Within r2SCAN meta-GGA, Ga₄Mg₅Ge in P4/mmm is found to have a ⟨q_Bader⟩(Mg) of 1.53 e, a ⟨q_Bader⟩(Ga) of -1.53 e and a ⟨q_Bader⟩(Ge) of -1.56 e.
Within r2SCAN meta-GGA, Pd₃TiCa₂Sb₄ in P4̄m2 is found to have a ⟨q_Bader⟩(Ca) of 1.46 e, a ⟨q_Bader⟩(Ti) of 1.27 e, a ⟨q_Bader⟩(Pd) of -0.79 e and a ⟨q_Bader⟩(Sb) of -0.46 e.
Within r²SCAN+U, VPuO₃ in P2₁/c is found to have a ⟨q_Bader⟩(Pu) of 2.11 e, a ⟨q_Bader⟩(V) of 1.92 e and a ⟨q_Bader⟩(O) of -1.34 e.
Within r2SCAN meta-GGA, HfZr2Ir2PdAl3 in Amm2 is found to have a ⟨q_Bader⟩(Hf) of 1.71 e, a ⟨q_Bader⟩(Zr) of 1.66 e, a ⟨q_Bader⟩(Ir) of -3.09 e, a ⟨q_Bader⟩(Pd) of -3.06 e and a ⟨q_Bader⟩(Al) of 1.40 e.
Within r²SCAN+U, Na3WF7 in Cm is found to have a ⟨q_Bader⟩(Na) of 0.91 e, a ⟨q_Bader⟩(W) of 2.73 e and a ⟨q_Bader⟩(F) of -0.78 e.
Within r2SCAN meta-GGA, Pd₉HfSb₂ in P4/mmm is found to have a ⟨q_Bader⟩(Hf) of 1.86 e, a ⟨q_Bader⟩(Pd) of -0.33 e and a ⟨q_Bader⟩(Sb) of 0.57 e.
La2NiGa in P21/m was studied in r2SCAN meta-GGA, where its ⟨q_Bader⟩(La) equals 1.07 e, its ⟨q_Bader⟩(Ni) equals -1.11 e and its ⟨q_Bader⟩(Ga) equals -1.04 e.
Within r2SCAN meta-GGA, Fe6Zn2Ga in C2/m is found to have a ⟨q_Bader⟩(Fe) of 0.04 e, a ⟨q_Bader⟩(Zn) of -0.06 e and a ⟨q_Bader⟩(Ga) of -0.10 e.